Calculated properties

formula & space group & case & method & QTAIM atomic charge q(Bi) [e] & magnetic moment on the Bi atom [Bohr magnetons] & relaxation volume [Å³] & shortest Bi-Mo interatomic distance [Å] & shortest Bi-Si interatomic distance [Å] \\
\hline
trimolybdenum silicide & Pm-3n & Bi_Mo & r²SCAN & 0.02 & 0 & 11.7 & 2.54 & 2.86 \\